Computed values

Calculations on BBeTi (space group P$\bar{6}$m2, No. 187) with PBEsol+Gutzwiller yield a mass enhancement in the Gutzwiller approximation of 1.06, a Sommerfeld coefficient γ per formula unit in the Gutzwiller approximation of 2.7 mJ/(mol K²) and a single-component local moment m$_{rms}$ of the most magnetic site within the Gutzwiller approximation (GA) of 1.57 μB.